First-principles data

amorphous In-Ga-O with In:Ga = 2:1, O atom (bonded to 1 In and 2 Ga; 2.73 Å from the defect) at an O vacancy holding one H (charge -1; as H on metal; the missing O was bonded to 1 In and 2 Ga; nearest metals In at 1.7 Å, Ga at 1.9 Å, Ga at 2.4 Å, In at 3.2 Å and Ga at 3.4 Å); r2SCAN meta-GGA (remark: not checked against measurements; a learned potential made the glass; it may ionize in a larger cell; metals trap two of the electrons, and in HSE06 such forms are almost never as stable as charge +1; without the cell's charged background, about 0.2 eV higher per unit of positive charge; with the core hole its sign may differ); O 1s binding energy shift without final-state effects, relative to the O average in the defect-free film -0.54 eV; initial-state oxygen 1s core-electron binding energy minus that of the same atom without the defect 0.12 eV
amorphous Ga-Zn-O with Ga:Zn = 1:2, Ga atom (bonded to 4 O; 3.30 Å from the defect) at interstitial H (charge -1; as H on metal; nearest metals Zn at 1.7 Å, Zn at 1.8 Å, Zn at 1.9 Å, Zn at 2.6 Å and Zn at 3.3 Å); HSE06 on r2SCAN geometries (remark: such values missed their lab check; a learned potential made the glass; usually not the lowest form at this charge); ⁷¹Ga NMR quadrupolar coupling parameter C_Q -17.6 MHz
lone W adatom on the Ag-alloyed Ta(110) surface, with Ag in 25% of top-layer sites; transition-state theory on PBEsol with r2SCAN+rVV10's prefactor (remark: not checked against measurements; the added element's arrangement is assumed); per-path rate constant for hopping in the lowest-barrier direction at 25 °C 1.6e-10 s⁻¹; per-path rate constant for hopping in the lowest-barrier direction at 100 °C 4.9e-06 s⁻¹; per-path rate constant for hopping in the lowest-barrier direction at 250 °C 0.62 s⁻¹; per-path rate constant for hopping in the lowest-barrier direction at 400 °C 420 s⁻¹
gaseous TaCl4(dmp), name: tetrachloro(3-dimethylaminopropyl)tantalum; binary-encounter-Bethe (BEB) theory on G0W0 levels//ωB97X-D3(BJ) (remark: not checked against measurements); maximum total EI cross section 35.4 Å²; position of the maximum in the electron ionisation cross-section 70 eV
parallel bilayer of GaSe-type AlS on GaS in AbbA BccB stacking, registry given bottom first, anions in caps, strained to a shared lattice constant a; DFT-LDA (remark: not checked against measurements); vertical separation between the closest atomic planes of neighboring layers 3.055 Å; out-of-plane potential difference (top minus bottom, in vacuum) 30.4 mV; rigid-layer shear mode frequency 18.6 cm^-1; interlayer breathing frequency ω_LB in the rigid-layer model 34.5 cm^-1
4H-SiC, As-Mg pair (AsSi–MgSi), most stable configuration of each charge state; HSE06 hybrid DFT (remark: not checked against measurements); lowest principal value of the elastic dipole tensor for q = -1, E_F = E_VBM (positive = expansive) 12.8 eV; middle eigenvalue of the elastic dipole tensor, charge state -1, E_F at the valence band maximum (positive for lattice expansion) 13.2 eV; largest principal value of the elastic dipole tensor in charge state -1 with the Fermi level at the VBM (positive for lattice expansion) 15.2 eV
monoclinic HfO2 (P21/c), Ti on Hf's site next to interstitial N, charge +2, spin 1/2, about C1 symmetry, nucleus: O with 4 Hf at 2.08 to 2.26 Å, 2.46 Å from the atom with the most spin; HSE06 hybrid DFT; N_p↑ − N_p↓ in the atom's PAW sphere 0.012 electrons
cubic BAs, B-site Sb (SbB), total spin moment of 1 μB in the +1 charge state and 0 μB in the 0 charge state; r2SCAN meta-GGA (remark: such energies were too low in their lab check); vertical transition energy for radiative electron capture, initial charge state +1 0.29 eV; E_abs for electron photoemission to the conduction band from q = 0 (vertical) 0.51 eV; vertical optical emission energy, defect to valence band, charge 0 before capture 0.87 eV; vertical absorption energy for exciting a valence band electron to the defect at charge +1 1.08 eV
elementary step CHOH* → CH* + OH* over Ir(111) in the presence of 5.8 preadsorbed CH3C species per nm², lateral cell area: 1.03 nm²; rev-vdW-DF2 (remark: this method missed its lab check on clean surfaces' barriers); barrier height from the adsorbed reactant to the transition state 0.64 eV; E_TS − E(separately adsorbed products) 0.84 eV; E_TS(covered) − E_TS(clean), both relative to the gas phase 0.33 eV
amorphous In-Zn oxide (In:Zn = 1:5), O atom (bonded to 3 Zn; to 1 In and 3 Zn without the defect; 1.69 Å from the defect) at interstitial H (charge -1; as a hydroxyl; nearest metals Zn at 2.5 Å, Zn at 2.6 Å, Zn at 2.6 Å, Zn at 2.7 Å and In at 2.7 Å); LAK on r2SCAN geometries (remark: such values missed their lab check; a learned potential made the glass; it may ionize in a larger cell; metals trap two of the electrons, and in HSE06 such forms are almost never as stable as charge +1; includes a lasting rearrangement of the glass); ¹⁷O QCC (C_Q) 2.34 MHz
amorphous In-Ga-O with In:Ga = 1:5, Ga atom (neighbours O at 1.81, 1.84, 1.85 and 1.88 Å; nearest metal Ga at 2.99 Å; 2.52 Å from the defect) at interstitial H (charge +1; as a hydroxyl; nearest metals Ga at 2.3 Å, Ga at 2.5 Å, Ga at 2.7 Å, In at 2.9 Å and In at 3.1 Å); HSE06 on r2SCAN geometries (remark: such values missed their lab check; a learned potential made the glass); ⁷¹Ga NMR quadrupolar coupling parameter C_Q 20.4 MHz; η_Q 0.47
gas-phase proton-transfer reaction Ga(CH3)I2 + HI → GaI3 + CH4; ωB97M-V//ωB97X-D3(BJ) (remark: this method missed its lab check on activation energies); activation enthalpy at 298 K relative to the separated reactants on the singlet surface 57.8 kJ/mol
pristine (10-10)-oriented slab of wurtzite-phase ZnO, surface Zn atom (bonded to 3 O, and to Cl of the adsorbate; level with the adsorbate-free surface's top heavy atom) beside intact adsorbed MoO2Cl2, adsorbate coverage of 0.75 per nm²; PBEsol ΔSCF on r2SCAN+rVV10 geometries (remark: its lab check passed, but had no case like this; partly dissociated, with a bond stretched by over 18%; at best metastable, as a reacted form is lower); binding energy offset of the zinc 2p3/2 photoemission peak from the substrate's own peak 0.87 eV
elementary step CH3OH* ⟶ CH3O* + H* on a Ru(0001) surface precovered with 1,5-cyclooctadiene at 1.3 nm⁻², 1.59 nm² cell, cod: 1,5-cyclooctadiene; harmonic transition-state theory on RPBE//rev-vdW-DF2 (remark: any barrier to entering the layer is left out); log10 of the reactive uptake coefficient at 300 °C, excluding site blocking by the layer -8.7
F-covered α-cristobalite SiO2(101), 4.9 F per nm², etch step (*O)SiF3 + Cl(g) → *O• + SiClF3(g) (Cl• breaking the last Si-O back bond, from the Si side; once the site has reacted with 2 HF), A = 1.63 nm² per surface cell; r2SCAN+rVV10; ΔZPE of activation from the adsorbed state -0.06 eV
N-doped 2H-MoTe2 (P63/mmc) with 2.08% of Te sites substituted (5.4×10²⁰ cm⁻³), layered crystal in bulk form, neutral dopant superlattice, r2SCAN+rVV10 cell parameters of the undoped host, SOC excluded; TASK on r2SCAN+rVV10 geometries (remark: not checked against measurements; its carriers are neither clearly free nor bound; the valence band edge is ill-defined); shift of the lowest minority-spin VBM-derived level upon doping -0.269 eV; spectral weight of the lowest-energy component of the split valence band maximum in the minority-spin channel 44 %; energy shift on doping of the second-lowest component of the split valence band maximum in the minority-spin channel 0.347 eV; minority-spin spectral weight of the second-lowest level of the split valence band edge 49 %